Computed values

crystal  space group  system  method  remark  result  experiment
Hf2WPd  P4/mmm  +4.5% uniaxial strain along [110], other dimensions held  r²SCAN  -  density of states N(E) averaged over approximately E_F ± 0.2 eV 0.701 states/eV per atom; average electron speed at the Fermi level 4.322 10⁵ m/s; strain energy 27.72 meV atom⁻¹; σ (uniaxial, tension positive) 10.39 GPa  -
V2CN  P3m1  -  optB88-vdW  doubtful: it includes the strain energy of another functional's geometry  ΔE_f -0.9 eV atom⁻¹  -
CaMg4Ge3  P4/mmm  -  MS1  -  V/N 22 Å³ per atom  -
B2 CoFe  Pm-3m  +2.4% biaxial strain in the (110) plane, other dimensions held  r2SCAN+rVV10  -  density of states N(E) averaged over approximately E_F ± 0.2 eV 0.302 states/eV per atom; average electron speed at the Fermi level 7.162 10⁵ m/s; DOS spin polarization near E_F -13.01 %; max. atomic spin moment m_s 3.140 Bohr magnetons; strain energy 18.66 meV atom⁻¹; avg. in-plane stress (+ = tension) 10.57 GPa  unstrained CoFe (ordered CsCl type, Pm-3m): ordered moment = 3.05 μB (for Fe, approximate)
Hf2N2Se  P-3m1  -  PBEsol  -  n_avg (long-wavelength limit, mean over directions) 3.136  -
WRu3AlGa  I4/mmm  -  SCAN+rVV10  -  density of states N(E) averaged over approximately E_F ± 0.4 eV 0.505 states/eV per atom  -
In2SeS  P2/m  -  vdW-DF-C09  -  ΔE_f -0.6 eV atom⁻¹  -
BaGaGeF  P4/nmm  -  PBEsol  -  density of states N(E) averaged over approximately E_F ± 0.2 eV 0.097 states/eV per atom  -
CdCuGe2P4  I-4  -  HSE06  doubtful: it includes the strain energy of another functional's geometry  ΔE_f -0.1 eV atom⁻¹  -
MgHgO2  R-3m  -  TASK  -  theoretical minimum direct energy gap 3.499 eV  -
HfNbAg  P4/nmm  -  MACE-MPA-0 (machine-learned potential)  -  ΔE_f -0.1 eV atom⁻¹  -
AgCuAl6  Cmmm  -  PET-OMAD-S (machine-learned potential)  -  ΔE_f 0.0 eV atom⁻¹  -
La2AgCuSi2  P-6m2  -  LDA  -  V/N 21 Å³ per atom  -
BaNiSn3  I4mm  -  vdW-DF-cx  -  density of states N(E) averaged over approximately E_F ± 0.2 eV 0.364 states/eV per atom  -
NaMgSb  F-43m  -  WC  -  ΔE_f -0.5 eV atom⁻¹  -
CaPd2Sn  R-3m  -  r²SCAN  -  lattice parameter along the a axis 4.596 Å; unit-cell edge length c 13.94 Å; mass density 7.258 g cm⁻³; mean nearest-neighbor separation 2.758 Å  -
Tl2ThSnS4  P2/m  -  r²SCAN  -  lowest zone-centre optic mode frequency (negative when imaginary) 23.93 cm⁻¹; direction-averaged optical dielectric constant 8.533; n_avg (long-wavelength limit, mean over directions) 2.921  -
Ti3C2N  P-3m1  [1-100] axis strained uniaxially by +2.4%  HSE06  -  density of states N(E) averaged over approximately E_F ± 0.2 eV 0.172 states/eV per atom; strain energy 8.867 meV atom⁻¹; σ (uniaxial, tension positive) 12.06 GPa  -
Sn4PbSeTe4  R3m  -  r²SCAN  -  V/N 32 Å³ per atom  -
Hf2SnPtTe8  P3m1  -  r²SCAN  -  density of states N(E) averaged over approximately E_F ± 0.4 eV 0.268 states/eV per atom  -
ZnHgO2  C2/c  -  PBEsol  -  theoretical minimum direct energy gap 0.903 eV  -
Mg2CdZnSe4  Cm  under biaxial strain of +1.6% in the (001) plane  r²SCAN  without LO-TO splitting  top zone-centre optical mode 291 cm⁻¹  -
Fr2AgBiBr6  Fm-3m  -  PBEsol  -  static k value 14  -
VFeB2  Amm2  at a pressure of 10 GPa  r2SCAN+rVV10  -  V/N 8 Å³ per atom  -
MgPbSn4Se6  P2/m  +2.4% [001]/[010] shear strain  LDA  -  strain energy 2.136 meV atom⁻¹; τ 1.133 GPa  -
FeCu2Ga4  I4/mmm  constrained to the FeCu2Al4 lattice  r²SCAN  -  mean nearest-neighbor separation 2.461 Å; average distance from the Ga site to its 11 nearest neighbors 2.663 Å  -
trisilver phosphate  I-42m  -  DD-r2SCANH  -  theoretical energy band gap 2.7 eV  -
GaAl3N4  R3m  -  PBEsol  without LO-TO splitting  top zone-centre optical mode 816 cm⁻¹  -
Pb2Sb2O4IBr  Pm  -  AM05  -  electron band mass 0.85 m₀  -
Y3InO  Pm-3m  -  MS2  -  ΔE_f -1.5 eV atom⁻¹  -
lanthanum disulphide  C2/m  -  r²SCAN  without LO-TO splitting  top zone-centre optical mode 445 cm⁻¹  -
InGaN2  R3m  under biaxial strain of +2% in the (0001) plane  r²SCAN  -  lattice strain Δd/d_0 of the (0001) planes -1.048 %  -